First-principles data

Calculations on the intermediate in the aqueous cleavage of the In-P bond of In(OH)2(H2O)-PH2 (a cluster model of InP) by OH⁻ (no further explicit waters, etchant at 1 mol/L, hydrolysis; at this point: with the bond broken and no new group other than water on the metal) with B3LYP-D4/C-PCM yield a In-P distance (bond to the leaving group) of 4.016 Å. With B3LYP-D4/C-PCM, we obtain for the first transition state for In–P bond cleavage in In(OH)2(H2O)-PH2 (InP cluster model) by HF in water (4 further explicit waters, etchant at 1 mol/L, a path on which the metal first binds the new group; at this point: H transfer) a In-P distance (bond to the leaving group) of 2.538 Å and a magnitude of the imaginary frequency of 827 cm-1.